SiCl2I surface species on a TaSi2(10-12) slab with silicon termination was studied in optB88-vdW//rev-vdW-DF2 (remark: the same calculation in rev-vdW-DF2 missed its lab check), where its ΔE_f [HCl(g)/SiH4(g)/HI(g)/H2(g) reference] equals -3.53 eV.
the rupture of the Si–N linkage of Si(NH2)2(OH)–N(SiH3)2 (a molecular model of silicon nitride) by HF and H3O⁺ acting together in water (associative reaction path, 1 M etchant as a preformed complex, 3 added explicit waters) was studied in ωB97M-V/SMD//B3LYP-D4 (remark: this method missed its lab check; probably overstates the barrier, as another protonated group would leave first; ωB97M-V's Si-N barriers are far below those from measured etch rates), where its contribution of the gas-phase electronic energy to Δ‡G at T = 25 °C equals 45.0 kJ/mol, its implicit solvation contribution to the free energy barrier at 25 °C equals 0.9 kJ/mol, its zero-point energy contribution to the Gibbs free energy of activation at 25 °C equals -7.7 kJ/mol, its thermal enthalpy contribution to ΔG‡ at 25 °C equals -5.3 kJ/mol and its −TΔS‡ at 25 °C equals 10.8 kJ/mol.